1. hydroxylated anatase TiO2(001), with 4.7 terminal OH per nm², Mo atom (in ClMoO2; bonded to 2 O and Cl, and to 2 O of the surface) of the adsorbed product of the step O-H* + MoO2Cl2 → O-MoO2Cl* + HCl, coverage 0.78 per nm²: PBEsol ΔSCF on r2SCAN+rVV10 geometries (remark: its lab check passed, but had no case like this; the real surface's full reconstruction is left out; its calibration, in a metal, may not carry over; the product may have lower forms; less sure, as electrons probably drifted into a level that the hole pulls down; functionals disagree widely; less sure for a transition metal in a compound) Mo 3d5/2 BE (vs. E_vac of the adsorbate-free surface, one-point calibration to experiment) 237.63 eV
2. cubic Y₂O₃, argon interstitial (Arᵢ): DD-RSH-CAM (remark: this charge state isn't settled) distance between Ar and its nearest neighbor O in the 0 charge state 2.57 Å, distance between Ar and its nearest neighbor O in the -1 charge state 2.53 Å, distance between Ar and its nearest neighbor O in the -2 charge state 2.52 Å
3. splitting of Si(CH₃)₂F–OSiH₃ (a cluster mimicking low-k organosilica) at the Si–O bond by H₃PO₄ under aqueous conditions, with 3 extra explicit water molecules and 1 M etchant, via an associative route: B3LYP-D4/C-PCM (remark: this method missed its lab check) rise in G at 25 °C evaluated between the same two points as the ωB97M-V barrier 83.9 kJ mol⁻¹
4. C₂H₂ adsorbed on the (010) surface of NiSi with mixed Ni/Si termination (lattice parameters b < a < c): RPBE//rev-vdW-DF2 (remark: the same calculation in rev-vdW-DF2 missed its lab check on binding energies) ΔG_ads (harmonic approximation, 200 °C, 10 Pa) -0.86 eV, ΔG_ads (harmonic approximation, 300 °C, 10 Pa) -0.60 eV, ΔG_ads (harmonic approximation, 400 °C, 10 Pa) -0.34 eV
5. a shorted capacitor of wurtzite Al0.67Sc0.33N (0001) between C-ended TiC(111) electrodes, 8 cation planes thick, ordered alloy with zigzag chains of the rarer cation, rock-salt TiC strained to fit the film, single domain, planes counted from the interface that the polarization points away from: r2SCAN+rVV10 (remark: not checked against measurements; the electrode is strained by up to 7.1%; an electrode reconstructed; an interface reacted) polar cation–anion offset (out of plane, cation plane no. 1) 0.88 Å, polar cation–anion offset (out of plane, cation plane no. 2) 0.44 Å, polar cation–anion offset (out of plane, cation plane no. 3) 0.45 Å, polar cation–anion offset (out of plane, cation plane no. 4) 0.45 Å, polar cation–anion offset (out of plane, cation plane no. 5) 0.46 Å, polar cation–anion offset (out of plane, cation plane no. 6) 0.46 Å
6. loss of one H atom from adsorbed CH₃CH₂CH₂CH₃ to the Ni(111) surface, leaving CH₃CH₂CH₂CH₂* and H*: optB88-vdW//rev-vdW-DF2 (remark: not checked against measurements) ΔEr (each adsorbed species calculated separately) 0.30 eV
7. CO adsorbed on Sc/Si-terminated ScSi(010) (axes c < a < b): RPBE//rev-vdW-DF2 (remark: the same calculation in rev-vdW-DF2 missed its lab check; the program warned about an electronic state) adsorption energy, with more negative values meaning stronger binding -1.16 eV, ΔE_form with CH₄, H₂O and H₂ gases as the energy reference 1.56 eV
8. wet-etch step in which aqueous OH⁻ cleaves the Ge-H bond of the Ge cluster model Ge(GeH₃)(OH)₂-H, microsolvated by 3 extra waters, 1 mol/L etchant, associative route, not the most favorable path found: LC-ωPBE-D3(BJ)/SMD//B3LYP-D4 (remark: this method missed its lab check; ωB97M-V's barriers for Ge and SiGe are far above those from measured etch rates) Gibbs energy of activation at 25 °C taken as the largest increase from the reactants or any preceding minimum 110.5 kJ mol⁻¹
9. CH₃N(CH₂)CH₃ adsorbate on Al-terminated γ-TiAl (110): RPBE//rev-vdW-DF2 (remark: the same calculation in rev-vdW-DF2 missed its lab check) ΔE_form with CH₄, NH₃ and H₂ gases as the energy reference 3.49 eV
10. single N-for-O substitution in an amorphous oxide with cation composition In:Ga:Zn = 1:1:4, O site originally coordinated by Ga (1.82 Å) and two Zn (1.89 and 1.92 Å): HISS (remark: a learned potential made the glass; not checked against measurements, and a related check on crystals missed; one site in one model) O vacancy filling energy relative to ½N₂ (q = 0 empty, q = -1 filled, EF at the CBM, negative if exothermic) 0.16 eV, O vacancy filling energy relative to ½N₂ (q = +2 empty, q = -1 filled, EF at the CBM, negative if exothermic) -1.28 eV
11. Nb-Be compound Nb₃Be₂ in P4/mbm, J ⟂ [100] within the (001) surface plane, single crystal, Fuchs-Sondheimer-type diffuse surfaces with p = 0: r2SCAN + a Boltzmann size-effect model (remark: not checked against measurements; its bulk resistivity comes from a calculation that missed its lab check) thin-film resistivity at 295 K and 5 nm thickness 58.9 uOhm cm, thin-film resistivity at 295 K and 10 nm thickness 53.2 uOhm cm, thin-film resistivity at 295 K and 20 nm thickness 50.5 uOhm cm
12. MoCl₃ adsorbate on the silicon-terminated (112) face of tetragonal-phase MoSi₂: detailed balance with unit sticking on r2SCAN+rVV10//rev-vdW-DF2 (remark: the same calculation in rev-vdW-DF2 missed its lab check on binding energies; some starts fell apart, so it may be short-lived) log10 of the desorption rate constant in s⁻¹ at 200 °C -31.9, log10 of the desorption rate constant in s⁻¹ at 300 °C -23.2, log10 of the desorption rate constant in s⁻¹ at 400 °C -17.1
13. diamond cubic Si, carbon-oxygen pair (Cᵢ–Oᵢ), charge +1, spin 1/2, about Cs symmetry, nucleus: Si with 4 Si at 2.33 to 2.36 Å, 5.15 Å from the atom with the most spin, mean of 2 alike: r2SCAN on HSE06 geometries (remark: sensitive to the k-mesh; the isotropic part lacks core polarization) ²⁹Si a_iso -13.5 MHz, A_dip(²⁹Si) (A∥ = A_iso + 2A_dip) -2.03 MHz
14. clean TiN (100) facet, reaction [C4H9O3P]H* + MoF6 → [C4H9O3P]MoF5* + HF at a full inhibitor layer of butylphosphonic acid (bound by BuPO3H2 → PC4H10O3* + ½ H2; 5.6 per nm²), 1.78 nm² surface unit cell: rev-vdW-DF2//r2SCAN+rVV10 (remark: not checked against measurements; from a constrained structure, not a true saddle; its electronic state is in doubt) transition-state energy relative to the separated reactants 3.57 eV
15. clean (111) facet of Pt, bis(cyclopentadienyl)dihydridomolybdenum adsorbed, 1.07 nm² surface unit cell: r2SCAN+rVV10 (remark: its electronic state is in doubt; the adsorbed molecule has a nearly broken bond) dipole moment change per cell upon adsorption (positive end outward = positive) 1.16 e Å, adsorbate-induced work function shift -1.97 eV, ΔZPE for adsorption -0.04 eV, adsorption entropy from harmonic vibrational frequencies at 250 °C and 1 bar -212 J/(mol K)
16. reaction MoCl4(g) + Si2H6(g) → Mo(s) + 2 SiCl2(g) + 3 H2(g): RPBE//rev-vdW-DF2 (remark: this method missed its lab check, putting depositions too far uphill) electronic energy change of the reaction, ΔE 0.41 eV, ΔG at 200 °C with each gas at 1 bar -1.48 eV, ΔG at 300 °C with each gas at 1 bar -1.83 eV, ΔG at 400 °C with each gas at 1 bar -2.18 eV
17. alpha-quartz GeO2 in P3121, interstitial Na, with the pure elements as reservoirs: rev-vdW-DF2 with HSE06 band edges (remark: a lower state may be missing; not checked against measurements) midgap formation energy -2.47 eV, q minimizing the formation energy E_f(q) at EF = Eg/2 above the VBM 1 e
18. otherwise hydrogen-covered germanium (110) face, band of the antisymmetric P-H stretch of PH2 bonded to Ge (one mode per cell) at the reacting site after the step PH3(g) → PH2* + H* (at two bonded surface atoms (bare Ge and bare Ge)), 1.4 nm² supercell: r2SCAN+rVV10 (remark: the product may have lower forms) mean bond length ⟨r⟩ of the stretching bonds 1.419 Å, bond-projected interatomic force constant in Cartesian coordinates 19.9 eV/Å²
19. Cl on O's site in amorphous In-Ga-Zn oxide (In:Ga:Zn = 4:2:3), at an O site originally bonded to Ga at 1.82 Å, Zn at 1.97 Å, Zn at 2.02 Å, In at 2.26 Å, Fermi level at the conduction band minimum, against ½Cl2 and ½O2: DFT-r2SCAN (remark: a learned potential made the glass; not checked against measurements; one site in one model; includes a lasting rearrangement of the glass) energy required to form the defect in charge state +1 1.60 eV
20. dissociative electron ionisation of an isolated SiH₃O molecule giving neutral Si(O)H₂, H⁺ and 2 outgoing electrons, parent molecule: siloxy radical: ωB97M-V//ωB97X-D3(BJ) (remark: not checked against measurements) thermodynamic energy threshold E_thr at 0 K 14.73 eV
21. clean Si(001)-(2×1) surface, reaction SnH4(g) → SnH3* + H* (dissociative adsorption; SnH3 goes to the Ge atom and H to the Si atom) at the two atoms of one dimer (bare Si and bare Ge), surface cell area 2.36 nm²: transition-state theory on rev-vdW-DF2//r2SCAN+rVV10 (remark: r2SCAN+rVV10 missed its lab check on barriers; a barrierless path may exist) log10 of the number of barrier crossings per second per free site from the gas at 1 Torr, 800 °C 4.4, log10 of the number of barrier crossings per second per free site from the gas at 1 Torr, 1000 °C 4.2, log₁₀ of the first-order rate constant for reaction from the adsorbed state, in s⁻¹, at 400 °C 11.4, log₁₀ of the first-order rate constant for reaction from the adsorbed state, in s⁻¹, at 600 °C 11.6, log₁₀ of the first-order rate constant for reaction from the adsorbed state, in s⁻¹, at 800 °C 11.7, log₁₀ of the first-order rate constant for reaction from the adsorbed state, in s⁻¹, at 1000 °C 11.7
22. amorphous SiO₂ surface with an OH density of 4.1 nm⁻², reaction [C2H3O2]* + Mo(NtBu)2(NMe2)2 → NMe2* + [C2H3O2]Mo(NtBu)2(NMe2) (Mo(NtBu)2(NMe2)2 = bis(tert-butylimido)bis(dimethylamido)molybdenum) at a full inhibitor layer of acetic acid (bound by AcOH + OH* → C2H3O2* + H2O; 3.4 per nm²), less one molecule per cell,, 1.45 nm² surface unit cell: optB88-vdW//r2SCAN+rVV10 (remark: not checked against measurements; one patch of a glass that a learned potential made; the slab has a lower form) reaction energy from the separated reactants to the adsorbed products -1.34 eV
23. isolated neutral Zr–Xe diatomic system, lowest state found, φ defined by V(r) = (Z_1Z_2e²/4πε_0r)φ(r): scalar-relativistic r2SCAN (remark: not checked against measurements; r2SCAN's free Zr atom has a configuration that isn't the lowest in CCSD(T)) screening function at an interatomic distance of 1.8 Å 0.000923, screening function at an interatomic distance of 2 Å 0.000502, screening function at an interatomic distance of 2.2 Å 0.000260, screening function at an interatomic distance of 2.4 Å 0.000123, screening function at an interatomic distance of 2.6 Å 5.15e-05, screening function at an interatomic distance of 2.8 Å 1.6e-05
24. ZrO₂ in the tetragonal P42/nmc phase, coherent with the (011) plane of the polar phase at -3% biaxial strain, in its own most stable orientation: r2SCAN+rVV10 mean Zr charge state from Bader partitioning, positive for electron loss 2.69 e, mean O charge state from Bader partitioning, positive for electron loss -1.35 e
25. the gas-phase reaction IrCl(CO)2 + NH3 → Ir(NH2)(CO)2 + HCl: ωB97M-V//PBE0-D3(BJ) (remark: not checked against measurements) ΔH_298K for the reaction 55.5 kJ mol⁻¹, Gibbs free energy of reaction at 298 K and 1 bar 58 kJ mol⁻¹, Gibbs free energy of reaction at 500 K and 1 bar 59 kJ mol⁻¹, Gibbs free energy of reaction at 700 K and 1 bar 59 kJ mol⁻¹
26. Zn diffusion along the Σ9 (221)[11̄0] STGB in fcc Cu: DFT-r2SCAN (remark: this method missed its lab check) migration energy of the Zn–vacancy pair on Cu sites along [11̄0] 0.43 eV, migration energy of the Zn–vacancy pair on Cu sites along [114̄] 0.46 eV, energy barrier for Zn interstitial or interstitialcy migration along [11̄0] 0.37 eV, energy barrier for Zn interstitial or interstitialcy migration along [114̄] 0.51 eV
27. freestanding MoS₂ monolayer with adsorbed Si₂H₆, non-dissociative adsorption, θ = 0.72 nm⁻²: r2SCAN+rVV10 surface distortion energy 0.00 eV, energy cost of distorting the adsorbate from its free geometry to its adsorbed geometry 0.05 eV, interaction energy of the deformed adsorbate and surface -0.32 eV, non-local dispersion part of the adsorption energy -0.23 eV
28. OsSi in Pm-3m, off-center Cl on Os's site: PBEsol + defect scattering theory (remark: not checked against measurements; spin-orbit coupling would change it) residual resistivity per atomic percent in the dilute limit 23.9 μΩ cm per at.%
29. acetylacetone (enol) adsorbed on bare GaN(10-10), coverage 1.01 per nm², intact: r2SCAN+rVV10 (remark: at best metastable, as a reacted form is lower in r2SCAN+rVV10) surface distortion energy 0.81 eV, energy cost of distorting the adsorbate from its free geometry to its adsorbed geometry 3.14 eV, interaction energy of the deformed adsorbate and surface -6.47 eV, non-local dispersion part of the adsorption energy -0.56 eV
30. TiCl₄ on fluorinated wurtzite ZnO(101̄0), surface F density 11.9 × 10¹⁴ cm⁻², coverage 0.75 per nm², reacted: split into TiCl3 (on F, O and Zn) and Cl (on Zn), 1 Ti-Cl bond opened: ωB97M-V//r2SCAN+rVV10 (remark: not checked against measurements; the surface is metastable, as it has a lower form; other products may be lower) reactive adsorption energy E_ads vs. gas-phase adsorbate (more negative = stronger binding) -2.22 eV
31. VSi2 in P6222, free-standing 0.35 nm thick (10-10) film, 5 atomic layers, both faces Si-terminated and cut 0.64 Å above the next Si layer: DFT-r2SCAN (remark: magnetic here, unlike the bulk, perhaps spuriously) separation of atomic planes 1 and 2 from the top after relaxation 0.845 Å, separation of atomic planes 2 and 3 from the top after relaxation 0.404 Å, separation of atomic planes 3 and 4 from the top after relaxation 0.404 Å
32. W in Im3̄m, Cu substituting for W at the unstable stacking fault for 1/2[111̄] slip on (112): DFT-r2SCAN net atomic charge of Cu from Bader analysis, site nearest the fault plane -0.37 e, distance between copper and its closest atom, for Cu on the site nearest the fault plane 2.632 Å, Bader charge on Cu in the bulk-like region far from the fault -0.23 e, dNN(Cu) far from the fault 2.749 Å, relaxation volume far from the fault -3.0 Å³